Calculated properties

Within DFT-r2SCAN, Ga5Pd2Sr (Immm) is found to have a partial DOS of Sr 4d states at EF per eV and Sr atom of 0.23, a partial DOS of Pd 4d states at EF per eV and Pd atom of 0.16, a partial DOS of Ga 4s states at EF per eV and Ga atom of 0.043 and a partial DOS of Ga 4p states at EF per eV and Ga atom of 0.25.